{"formula": "AgMnVO5", "sg": "Pbam", "xc": "r2SCAN+U", "modulus of rigidity [GPa]": 53, "Young's modulus E [GPa]": 143}
{"formula": "monoclinic antimony telluroiodide (SbTeI)", "sg": "C2/m, No. 12", "xc": "r2SCAN+rVV10", "modulus of rigidity [GPa]": 10, "Young's modulus E [GPa]": 26}
{"formula": "CsCl-type ruthenium monosilicide", "xc": "r2SCAN", "modulus of rigidity [GPa]": 119, "Young's modulus E [GPa]": 313}
{"formula": "hexagonal Ti7Al", "sg": "P-6m2, No. 187", "xc": "r2SCAN", "modulus of rigidity [GPa]": 55, "Young's modulus E [GPa]": 142}
{"formula": "V2Te2O7F2", "sg": "P-1", "xc": "r2SCAN+U+rVV10", "modulus of rigidity [GPa]": 38, "Young's modulus E [GPa]": 91}
{"formula": "Hf2Zr2C3Cl2", "sg": "R-3m", "xc": "r2SCAN+D4", "modulus of rigidity [GPa]": 43, "Young's modulus E [GPa]": 109}
{"formula": "Ti2SeS", "sg": "P-6m2", "xc": "r2SCAN", "modulus of rigidity [GPa]": 97, "Young's modulus E [GPa]": 234}
{"formula": "tetragonal Zr5Al3", "sg": "I4/mcm, No. 140", "xc": "r2SCAN", "modulus of rigidity [GPa]": 58, "Young's modulus E [GPa]": 147}
{"formula": "Ba2PdO3", "sg": "Immm", "xc": "r2SCAN", "modulus of rigidity [GPa]": 47, "Young's modulus E [GPa]": 122}
{"formula": "tetragonal MgHfTeO6", "sg": "P42nm, No. 102", "xc": "r2SCAN", "modulus of rigidity [GPa]": 97, "Young's modulus E [GPa]": 246}
{"formula": "trigonal Ga9ON7", "sg": "P3m1, No. 156", "xc": "r2SCAN", "modulus of rigidity [GPa]": 77, "Young's modulus E [GPa]": 201}
{"formula": "tetragonal KBa2Sb2O7", "sg": "I4/mmm, No. 139", "xc": "r2SCAN", "modulus of rigidity [GPa]": 63, "Young's modulus E [GPa]": 159}
{"formula": "La2ZnSiO6", "sg": "P-1", "xc": "PBEsol", "modulus of rigidity [GPa]": 32, "Young's modulus E [GPa]": 84}
{"formula": "TlNbO2F2", "sg": "Pc", "xc": "r2SCAN+rVV10", "modulus of rigidity [GPa]": 23, "Young's modulus E [GPa]": 61}
{"formula": "orthorhombic copper niobate (CuNb2O6)", "sg": "I222, No. 23", "xc": "r2SCAN", "modulus of rigidity [GPa]": 81, "Young's modulus E [GPa]": 209}
{"formula": "AcAlN2", "sg": "P212121", "xc": "r2SCAN", "modulus of rigidity [GPa]": 60, "Young's modulus E [GPa]": 155}